First-principles data

Calculations on the (1 0 0) face of BaAl$_4$ (I4/mmm, No. 139) (film thickness 9.1 Å) with SevenNet-0 (machine-learned potential) yield a surface energy per unit area of 0.57 J m-2.
With optB88-vdW, we obtain for the (0 0 1) face of tetragonal BaWO$_4$ (film thickness 6.5 Å) (remark: doubtful: it includes the strain energy of another functional's geometry) a surface energy per unit area of 0.62 J m-2.
Calculations on the (10-10) surface of wurtzite CdTe (P63mc) (8.1 Å film) with MACE-MPA-0 (machine-learned potential) yield a surface energy per unit area of 0.15 J m-2.
With DFT-PBE, we obtain for the (0 0 1) face of FeB-type TiSi (Pnma, No. 62) (film thickness 12.3 Å) (remark: doubtful: it includes the strain energy of another functional's geometry) a surface energy per unit area of 2.39 J m-2.
With DFT-PBE, we obtain for the (110) surface of CuInAl (F-43m) (8.6 Å film) a surface energy per unit area of 0.85 J m-2.
Calculations on the (1 0 0) face of Ga$_2$AlAs$_3$ (Imm2, No. 44) (film thickness 10.1 Å) with PET-OMat-S (machine-learned potential) yield a surface energy per unit area of 0.61 J m-2.
With DFT-PBE, we obtain for the (1 1 0) face of ordered In$_{0.5}$Al$_{0.5}$N (I-42d, No. 122) (film thickness 5.0 Å) (remark: doubtful: it includes the strain energy of another functional's geometry) a surface energy per unit area of 1.85 J m-2.
With DFT-PBE, we obtain for the (11-20) face of ZrNbN$_2$ (P-6m2, No. 187) (film thickness 9.2 Å) a surface energy per unit area of 2.29 J m-2.
With optB88-vdW, we obtain for the (0 1 0) face of Ag$_2$Cd (Immm, No. 71) (film thickness 8.3 Å) a surface energy per unit area of 1.10 J m-2.
Calculations on the (110) surface of B2 ScAg (Pm-3m) (7.2 Å film) with DFT-PBEsol yield a surface energy per unit area of 1.30 J m-2.
Calculations on the (11-20) face of ordered Ga$_{0.25}$Al$_{0.75}$N (P3m1, No. 156) (film thickness 6.3 Å) with PET-OMAD-S (machine-learned potential) yield a surface energy per unit area of 2.19 J m-2.
Calculations on the (0 1 0) face of HfSnO$_4$ (Cmmm, No. 65) (film thickness 3.4 Å) with DFT-PBE (remark: doubtful: it includes the strain energy of another functional's geometry) yield a surface energy per unit area of 1.98 J m-2.
With r2SCAN+rVV10, we obtain for the (10-10) face of wurtzite AlN (P6$_3$mc, No. 186) (film thickness 10.8 Å) (remark: doubtful: it includes the strain energy of another functional's geometry) a surface energy per unit area of 2.61 J m-2.
With DFT (r2SCAN), we obtain for the (1 0 0) face of VWN$_2$ (Imm2, No. 44) (film thickness 7.1 Å) (remark: doubtful: it includes the strain energy of another functional's geometry) a surface energy per unit area of 2.82 J m-2.
Calculations on the (0 1 0) face of CoNiGeSi (Pmn2$_1$, No. 31) (film thickness 5.3 Å) with DFT-PBE yield a surface energy per unit area of 1.95 J m-2.
With DFT-PBEsol, we obtain for the (1 1 0) face of HfTiRuCu (P4mm, No. 99) (film thickness 6.6 Å) a surface energy per unit area of 2.03 J m-2.
Calculations on the (0 1 0) face of MnCoSi (Pnma, No. 62) (film thickness 3.5 Å) with DFT (LDA) yield a surface energy per unit area of 2.74 J m-2.
Calculations on the (1 0 0) face of Sr$_4$As$_2$O (I4/mmm, No. 139) (film thickness 12.2 Å) with MACE-MPA-0 (machine-learned potential) yield a surface energy per unit area of 0.60 J m-2.
With DFT-PBEsol, we obtain for the (11-20) surface of Ga2PAs (P3m1) (3.9 Å film) a surface energy per unit area of 0.58 J m-2.
Calculations on the (11-20) face of HgPbSTe (R3m, No. 160) (film thickness 7.2 Å) with PET-MAD-S 1.6 (machine-learned potential) yield a surface energy per unit area of 0.15 J m-2.
With r2SCAN+rVV10, we obtain for the (11-20) surface of Al3BiAsSb (P3m1) (8.6 Å film) (remark: doubtful: it includes the strain energy of another functional's geometry) a surface energy per unit area of 0.65 J m-2.
With DFT-PBEsol, we obtain for the (10-10) surface of Ba3Al3SiGe2 (R32) (4.4 Å film) (remark: doubtful: it includes the strain energy of another functional's geometry) a surface energy per unit area of 0.84 J m-2.
Calculations on the (1 1 0) face of LiPd$_2$Sn (Fm-3m, No. 225) (film thickness 4.4 Å) with DFT (r2SCAN) yield a surface energy per unit area of 0.93 J m-2.
Calculations on the (100) surface of MgCdZnO3 (Imm2) (10.0 Å film) with MACE-MPA-0 (machine-learned potential) yield a surface energy per unit area of 0.95 J m-2.